| Compound | Space group | System | Theory | Remark | Result |
|---|---|---|---|---|---|
| (213) BeGeP2 surface | I-42d, No. 122 | - | DFT (r2SCAN) | may be polar | specific surface energy 1.3 J/m2 |
| CaCN2 (calcium carbodiimide) | R-3m, No. 166 | - | hybrid DFT (HSE06) | - | calculated bandgap 4.8 eV |
| (011) Ag2SnTe3 surface | Imm2, No. 44 | - | r2SCAN+rVV10 | - | specific surface energy 0.3 J/m2 |
| ZrNbTe4 | C2/m, No. 12 | - | DFT (r2SCAN) | - | formation enthalpy -0.8 eV per atom |
| (110) half-Heusler ZrCoSb surface | - | nonmagnetic calculation | DFT (r2SCAN) | - | specific surface energy 1.9 J/m2 |
| CaTi2SnO6 | Pmn21, No. 31 | - | hybrid DFT (HSE06) | - | calculated bandgap 2.1 eV |
| (010) orthorhombic strontium cerium oxide surface | - | - | DFT (r2SCAN) | - | specific surface energy 1.0 J/m2 |
| Li2FeI4 | Pnma, No. 62 | - | DFT (r2SCAN) | - | density 4.23 g/cm^3; formation energy with respect to competing phases 48 meV atom⁻¹; cohesive energy 2.75 eV per atom |
| Sr3Ga3N5 | P-1, No. 2 | - | DFT (r2SCAN) | - | hydrogenic donor ionization energy ED 12.9 meV; orbit radius of a donor electron in the hydrogenic model 33.2 Å; static dielectric constant for point-charge screening 16.8 |
| (130) Tl5Pb surface | Cmmm, No. 65 | - | DFT (r2SCAN) | - | specific surface energy 0.4 J/m2 |
| Hf3NiSi3 | C2/m, No. 12 | - | DFT (r2SCAN) | - | total magnetic moment per atom 0.0 μB per atom |
| Gd16Bi15GaO48 | R3, No. 146 | - | DFT (r2SCAN) | - | bulk modulus B0 75 GPa |
| CuZnGaS3 | I-42d | (107) surface | DFT (r2SCAN) | may be polar | specific surface energy 0.7 J/m2 |
| BaSnO2 | P21/c | (010) surface | band alignment in G0W0 (on r2SCAN's bands) | - | G₀W₀ ionization energy (IE) of the lowest-energy facet 4.48 eV; electron affinity χ of the lowest-energy surface from G_0W_0 1.74 eV |
| (001) MnPd7P2 surface | I4/mmm, No. 139 | - | DFT (r2SCAN) | - | specific surface energy 1.2 J/m2 |
| Si3Te4 | R-3m, No. 166 | - | r2SCAN+rVV10 | - | atomic volume 26 Å^3/atom |
| LiBSe2 | I-42d | - | DFT (r2SCAN) | - | formation enthalpy -0.7 eV per atom |
| CeTh3O8 | R-3m | - | DFT (r2SCAN) | - | depth of the hole polaron level 1.33 eV; EST (hole) 0.36 eV; energy level above the VBM of a hole self-trapped on O 1.33 eV |
| La9Ni5O19 | Fmm2 | - | r2SCAN+U | - | modulus of elasticity in shear 60 GPa; Young's modulus 157 GPa |
| (20-1) Zr2ZnAs surface | P21/m, No. 11 | - | DFT (r2SCAN) | - | specific surface energy 1.6 J/m2 |
| Cu2HgSnSeS3 | Cm | - | r2SCAN+rVV10 | - | bulk modulus B0 72 GPa |
| CsGaTe2 | C2/c | (010) surface | RPBE | relaxed again to an a axis 15% longer than its try's | C adsorption energy (RPBE) 4.43 eV |
| (100) Eu2VO4 surface | I4/mmm, No. 139 | - | DFT (r2SCAN) | - | r2SCAN molecular adsorption energy of CH4 -0.20 eV |
| Ge2V2O7 | C2/c, No. 15 | Va_V⁰ defect | r2SCAN+U | - | change in total cell magnetization due to one vacancy 1 μB |
| (113) Y2Ge5 surface | Pmmn, No. 59 | - | DFT (r2SCAN) | - | electron work function 4.0 eV |
| OsPS | P21/c, No. 14 | - | r2SCAN+rVV10 | - | bulk modulus B0 212 GPa |
| FeGeAsO6 | P-31c | - | hybrid DFT (HSE06) | - | formation enthalpy -1.5 eV per atom |
| Ta3Cu2N | P4132 | - | DFT (r2SCAN) | - | elongation ratio of the Wulff shape 1; flatness of the equilibrium crystal shape 1; ⟨γ⟩_Wulff 2.62 J/m2; E_f of a 5 nm nanoparticle -0.215 eV per atom; Wadell sphericity of the Wulff polyhedron 0.98 |
| Li2Ti3O7 | P21/m | - | hybrid DFT (HSE06) | - | atomic volume 11 Å^3/atom |
| dolomite-type SrSn(BO3)2 | - | - | r2SCAN+rVV10 | - | formation enthalpy -2.7 eV per atom |
| In7Sb24BS48 | Cm, No. 8 | - | HSE06+D3 | - | formation enthalpy -0.3 eV per atom |
| MnGe2I6 | P-31m, No. 162 | - | r2SCAN+rVV10 | - | bulk modulus B0 18 GPa |